Computed values

Sc2NS (R-3m) by PBEsol => lowest ω_opt(Γ) (< 0 if imaginary) 223.7 cm⁻¹, 300 K lattice-scattering resistivity in the basal plane 16.83 uOhm cm, ρc (phonon-limited, 300 K) 33.39 uOhm cm, EPC constant λ 0.361, electron mean free path at 300 K 7.332 nm
Mg3YZn4 (P4/mmm) by PBEsol => lowest ω_opt(Γ) (< 0 if imaginary) 44.33 cm⁻¹